formula, symmetry, case, functional, remark, result
IrO2 (iridium oxide), "P42/mnm, tetragonal", "chlorine hopping between interstitial positions, kick-out configuration with Cl in place of O at the energy minimum, transport along the fastest axis [001], HCl/H2 atmosphere with 1 bar of each gas, hypothetical dilute solution with no compound forming", PBEsol + harmonic transition-state theory on rescaled r2SCAN geometries and vibrations, "not checked against measurements; one saddle of the network is mostly a move of host atoms, with an assumed prefactor; an unconverged hop may be higher; a lower path may have been missed; reaching this path from the most stable site may cost more", log10 permeability in atoms/(m·s) at 100 °C -79.0; log10 permeability in atoms/(m·s) at 400 °C -36.3; log10 permeability in atoms/(m·s) at 800 °C -16.4
the second intermediate in the aqueous cleavage of the Si-O bond of Si(C6H5)(OH)2-OSiH3 (a cluster model of a low-k film or a silane's monolayer) by HF, -, "3 further explicit waters, etchant at 1 mol/L, associative path; at this point: adduct", B3LYP-D4/C-PCM, -, Si–O_LG distance (LG: leaving group) 1.951 Å; silicon–fluorine distance in the new bond 1.709 Å; entering group–reaction centre–leaving group bond angle 175 °